α-cristobalite SiO2(101) slab bearing 4.9 single silanols (≡Si-OH) per square nanometer of surface, band of the rock of SiH3 bonded to O (2 modes per cell) at the reacting site after the step O-H* + SiH3(NiPr2) → O-SiH3* + HNiPr2, 1.6 nm² supercell; rev-vdW-DF2 (remark: not checked against measurements; another conformer than in r2SCAN+rVV10; the product may have lower forms; less sure, as it couples to atoms that were held); surface-normal component of the infrared intensity per cell: 0.4 km/mol
Si(110) with adsorbed H covering the rest of the surface, band of the twist of SiH2 bonded to Cl and Ge (one mode per cell) at the reacting site after the step SiH2Cl2(g) → SiH2Cl* + Cl* (at two bonded surface atoms (bare Ge and bare Ge)), 1.3 nm² supercell; r2SCAN+rVV10 (remark: not checked against measurements; the product may have lower forms); surface-normal component of the infrared intensity per cell: 0.5 km/mol